{"compound": "HfC", "space_group": "Fm-3m", "system": "dissolved Nb, rich limits set by the pure elements or spontaneous vacancies, ignoring other compounds", "method": "r2SCAN", "remark": "not checked against measurements", "activation energy for interstitial diffusion at equilibrium under Hf-rich conditions, referenced to the most stable site [eV]": 11.41, "activation energy for interstitial diffusion at equilibrium under C-rich conditions, referenced to the most stable site [eV]": 12.85}
{"compound": "short-circuited MIM structure (insulator: wurtzite ZnO(0001), electrodes: NiAl(110))", "system": "8 cation planes thick, CsCl-type NiAl strained to fit the film, abrupt single-domain model, planes counted from the interface that the polarization points away from", "method": "r2SCAN+rVV10", "remark": "not checked against measurements", "out-of-plane component of the cation–anion relative polar displacement for cation layer 7 [Å]": 0.65, "out-of-plane component of the cation–anion relative polar displacement for cation layer 8 [Å]": 0.72}
{"compound": "the aqueous oxidation of the Ge-Si bond of GeH(SiH3)2-SiH3 (a cluster model of SiGe) by H2O2 with NH3", "system": "3 further explicit waters, etchant at 1 mol/L, its parts already together, multistep oxidation", "method": "ωB97M-V/SMD//B3LYP-D4", "remark": "this method missed its lab check; ωB97M-V's barriers for Ge and SiGe are far above those from measured etch rates", "activation free energy at 25 °C (largest rise from the reactants or any earlier minimum) [kJ/mol]": 77.7, "log₁₀(k_TST/s⁻¹) per bond (25 °C, [preassociated etchant] = 1 M)": -0.8}
{"compound": "β-SiC", "system": "vanadium-on-Si substitution, net spin 1 μB at charge 0 and 2 μB at charge -1", "method": "HISS + one-dimensional multiphonon theory with HSE06 coupling", "remark": "other routes probably dominate; depends on where the coupling is taken; such values missed their lab check badly, and real capture can be far faster", "direct nonradiative multiphonon electron capture cross section at room temperature, initial charge state 0 [cm²]": 7.5e-21}
{"compound": "solid Ti2(iPr-amd)2Cl6", "system": "molecular crystal, space group P21/c, 2 formula units per primitive cell", "method": "r2SCAN+rVV10//rev-vdW-DF2", "remark": "the same calculation in rev-vdW-DF2 missed its lab check on differences between like compounds; melting and decomposition are ignored", "base-10 logarithm of the vapor pressure in Pa at 25 °C": -3.6, "base-10 logarithm of the vapor pressure in Pa at 75 °C": -0.6, "base-10 logarithm of the vapor pressure in Pa at 125 °C": 1.7, "base-10 logarithm of the vapor pressure in Pa at 175 °C": 3.5, "T_sub at a vapor pressure of 1 Torr [K]": 409}
{"compound": "amorphous In-Ga oxide (In:Ga = 1:1)", "system": "O atom (bonded to 2 In and 1 Ga; 3.66 Å from the defect) at an O vacancy (charge +2; the missing O was bonded to 1 In and 3 Ga; nearest metals Ga at 2.2 Å, Ga at 2.3 Å, Ga at 2.3 Å, In at 2.7 Å and Ga at 3.0 Å)", "method": "HSE06 on r2SCAN geometries", "remark": "such values missed their lab check; a learned potential made the glass", "NQCC C_Q for ¹⁷O [MHz]": 5.40}
{"compound": "Ni3Si", "space_group": "Pm-3m", "system": "P trapped at a vacancy of Ni, P next to 11 Ni and 1 Si, one Si atom moved from its own site to a site of Ni, including the vacancy's formation, P taken from P2 gas, removed Ni referred to the pure element", "method": "PBEsol on rescaled r2SCAN geometries", "remark": "not checked against measurements", "energy of solution ΔE_sol (ZPE not included) [eV]": -0.89, "impurity solution energy after r2SCAN zero-point correction [eV]": -0.87}
{"compound": "amorphous SiC:H with a hydrogen content of 42 at.% (simulation cell Si40C44H60)", "system": "reaction Si-C + CH3OH → Si-OCH3 + H-C of one molecule with one Si-C bond, at one 1.89 Å bond picked for a low product, with the attacked Si bonded to 4 C, and the leaving C to 1 H and 3 Si at angles of 84°, 113° and 116° to the bond", "method": "r2SCAN+rVV10", "remark": "not checked against measurements; the glass is a bond-switching model", "ΔE(free molecule + empty glass → pre-reaction complex) [eV]": -0.02}